Calculated properties

Cd₆Se₅Te (Cm), (100) in-plane biaxial strain of +1.6%, no out-of-plane cell relaxation; DFT-LDA; mean distance to the nearest neighbour: 2.646 Å; shortest distance from Te to its first shell of neighbours: 2.764 Å; longest distance from Te to its first shell of neighbours: 2.795 Å
MgTiO3 (P4mm); HSE06+D3(BJ); theoretical smallest direct gap: 5.028 eV; vs lab value: MgTiO3 (geikielite, R-3): band gap = 3.7 eV
SnTiSe₄, ultrathin sheet, -0.75% in-plane biaxial strain; GGA-PBEsol; work function: 5.75 eV
NbV2In (Ama2), +1.5% biaxial strain in the (001) plane; GGA-PBE; lattice constant a: 5.148 Å; lattice constant b: 6.965 Å; lattice constant c: 7.543 Å; density: 7.603 g/cm³; mean distance to the nearest neighbour: 2.621 Å; shortest distance from Nb to its first shell of neighbours: 2.562 Å
CdPbSSe (R3m); PET-OMat-S+D3(BJ) (machine-learned potential); volume: 31.5 Å³/atom
MgGeSn₄O₆ (P4mm); rev-vdW-DF2; volume: 16.9 Å³/atom
TaHfSe₄, ultrathin sheet, -1% in-plane biaxial strain; PET-OMat-S (machine-learned potential); energy relative to the unstrained cell: 2.075 meV/atom; mean in-plane stress, positive in tension: -0.898 N/m
ordered Al₀.₂₅In₀.₂₅Ga₀.₅Sb (Pm), (001) biaxial strain, ε = +1.6%; PET-OMAD-S (machine-learned potential); volume: 30.8 Å³/atom
ordered Si₀.₅Ge₀.₂₅Sn₀.₂₅ (Cm), (001) biaxial strain, ε = -1%; SevenNet-0 (machine-learned potential); volume: 24.3 Å³/atom
WP (P6₃/mmc); TPSS; theoretical band gap: 0.00 eV; vs lab value: WP (B31, Pnma): band gap = 0 eV (a metal, no gap)
FePt (Pm-3m); revTPSS (remark: not the ground state); density of states within about 0.2 eV of the Fermi level: 1.193 states/eV per atom; mean Fermi velocity: 3.368 10⁵ m/s; spin polarisation near the Fermi level: -79.25 %; largest spin moment on one atom: 3.012 μB; vs lab value: FePt (chemically ordered): ordered moment = 2.8 μB (for Fe, neutron diffraction)
Mn₂Si₅ (P4/mmm); MACE-MPA-0 (machine-learned potential); lowest optical phonon at the zone centre (negative if imaginary): 48.80 cm⁻¹